Within HSE06 on r2SCAN+rVV10 geometries, Ca-doped m-Hf₀.₅Zr₀.₅O₂ (P21/c), 6.25 cat% Ca, with 3.12% compensating O vacancies (epitaxial constraint: polar phase (001), biaxial strain 0%, orientation of lowest energy for this phase, 1 SQS, Hf₁₅Zr₁₅Ca₂O₆₂) (remark: not checked against measurements) is found to have a relative energy with respect to the ferroelectric Pca2_1 film of -42.0 meV per formula unit.
A C atom (bonded to 3 H and C) of intact adsorbed acetic acid on am-Ta₂O₅ with a surface OH concentration of 4.7 per nm² (surface concentration Γ = 0.79 nm⁻²) was studied in r2SCAN+rVV10 (remark: one small patch, and a learned potential made the glass; the surface is metastable, as it has a lower form; at best metastable, as a reacted form is lower), where its shortest C–H bond equals 1.09 Å, its length of the longest carbon–hydrogen bond equals 1.10 Å, its carbon–carbon bond length equals 1.49 Å and its vertical distance above the highest heavy atom of the adsorbate-free surface equals -0.8 Å.